{"compound": "TeSe", "space_group": "P1", "method": "r2SCAN+rVV10", "Te rms displacement from equilibrium along a, ⟨u_a²⟩^(1/2), at 298 K [Å]": 0.122, "b-axis RMS displacement of Te at 298 K [Å]": 0.123, "rms displacement of Te along c at 298 K [Å]": 0.103, "Se rms displacement from equilibrium along a, ⟨u_a²⟩^(1/2), at 298 K [Å]": 0.127, "b-axis RMS displacement of Se at 298 K [Å]": 0.135, "rms displacement of Se along c at 298 K [Å]": 0.103}
{"compound": "GeO (germanium monoxide)", "space_group": "P2_12_12_1", "method": "r2SCAN", "Ge rms displacement from equilibrium along a, ⟨u_a²⟩^(1/2), at 298 K [Å]": 0.105, "b-axis RMS displacement of Ge at 298 K [Å]": 0.113, "rms displacement of Ge along c at 298 K [Å]": 0.093, "O rms displacement from equilibrium along a, ⟨u_a²⟩^(1/2), at 298 K [Å]": 0.118, "b-axis RMS displacement of O at 298 K [Å]": 0.114, "rms displacement of O along c at 298 K [Å]": 0.098}